- MoN4Ti4V3 (space group #25), sulfur-on-nitrogen substitution (S_N) (site 2 of 4), 25% S-doped: PBEsol a 4.020 angstrom, lattice parameter b 4.337 angstrom, c-axis lattice parameter 8.894 angstrom, avg. dopant–NN distance (6 neighbors) 2.180 angstrom, ΔV_atom/V_atom 10.51 %
- rock salt lanthanum monosulfide (space group #225), selenium-on-sulfur substitution (SeS), 3.7% Se-doped: PBEsol a 5.814 angstrom, avg. dopant–NN distance (6 neighbors) 2.971 angstrom, ΔV_atom/V_atom 0.395 %
- GaInSeTe (space group #160), iodine-on-tellurium substitution (ITe), sublattice concentration 1/7: r2SCAN+D3(BJ) a 4.067 angstrom, c-axis lattice parameter 25.31 angstrom, avg. dopant–NN distance (3 neighbors) 2.836 angstrom, ΔV_atom/V_atom 0.857 %
- hafnium ditelluride (HfTe2) (space group #164), indium-on-hafnium substitution (InHf), sublattice concentration 1/9: PBE+D3(BJ) a 3.924 angstrom, c-axis lattice parameter 6.527 angstrom, avg. dopant–NN distance (6 neighbors) 2.958 angstrom, ΔV_atom/V_atom 1.867 %